{"formula": "tetragonal Cu₂WS₄(001) grown on cubic ZnSe(110), fit 2", "xc": "r²SCAN+rVV10", "work of separation W_sep [J/m²]": 0.260, "minimum distance across the interface d_min [angstrom]": 2.90, "interface dipole [eV]": -0.323}
{"formula": "I4/m Ti4O5(100) on P63/mmc Cr2AlC(10-10)", "xc": "r²SCAN+rVV10", "work of separation W_sep [J/m²]": 1.87, "minimum distance across the interface d_min [angstrom]": 2.09, "interfacial contact potential [eV]": -1.67}
{"formula": "F-43m AlAs(110) on I23 Bi12GeO20(110)", "xc": "r²SCAN+rVV10", "work of separation W_sep [J/m²]": 0.913, "minimum distance across the interface d_min [angstrom]": 1.76, "interface dipole [eV]": 1.18}
{"formula": "cubic PbTe(100) grown on tetragonal MgF₂(100)", "xc": "r²SCAN+rVV10", "work of separation W_sep [J/m²]": 0.380, "minimum distance across the interface d_min [angstrom]": 2.70, "interface dipole [eV]": -0.459}
{"formula": "cubic LaMg(100) grown on tetragonal BaTiO₃(100)", "xc": "r²SCAN+rVV10", "remark": "this method failed a lab check: work of separation", "work of separation W_sep [J/m²]": 3.52}
{"formula": "rhombohedral KHoS₂(0001) grown on hexagonal MoTe₂(0001)", "xc": "r²SCAN+rVV10", "work of separation W_sep [J/m²]": 0.212, "minimum distance across the interface d_min [angstrom]": 3.46, "interface dipole [eV]": -1.86}
{"formula": "hexagonal C(0001) grown on orthorhombic BaPdS₂(110)", "xc": "r²SCAN+rVV10", "remark": "this method failed a lab check: work of separation", "work of separation W_sep [J/m²]": 0.346}
{"formula": "orthorhombic PdSe₂(001) grown on cubic BaSnO₃(100)", "xc": "r²SCAN+rVV10", "work of separation W_sep [J/m²]": 0.683, "minimum distance across the interface d_min [angstrom]": 2.80, "interface dipole [eV]": -0.512}